| Formula | Symmetry | System | Functional | Remark | top zone-centre optical mode [cm-1] |
|---|---|---|---|---|---|
| Ruddlesden-Popper barium orthostannate | I4/mmm, #139 | [001]–[100] shear strain: +4.5% | PBEsol | without LO-TO splitting | 601 |
| PdInNiSn2 | P3m1 | - | PBEsol | without LO-TO splitting | 169 |
| WNi2 | Immm, #71 | biaxial ε_∥ = +1%, (001) plane | SevenNet-0 (machine-learned potential) | without LO-TO splitting | 224 |
| MgBiO3 | R-3, #148 | biaxial ε_∥ = -2%, (10-10) plane | PBEsol | without LO-TO splitting | 584 |
| MgVO3 | Cmcm, #63 | biaxial ε_∥ = +1.6%, (100) plane | r2SCAN | without LO-TO splitting | 968 |
| PdIn2 | I4/mcm, #140 | (100) in-plane biaxial strain of +1.6%, no out-of-plane cell relaxation | HSE06 | without LO-TO splitting | 175 |
| Ni3In2Se2 | R-3m | -2.25% biaxial strain in the (11-20) plane | PBEsol | without LO-TO splitting | 349 |
| NbTiPd2Cu2Al2 | P-4m2 | - | PET-MAD-S 1.6 (machine-learned potential) | without LO-TO splitting | 315 |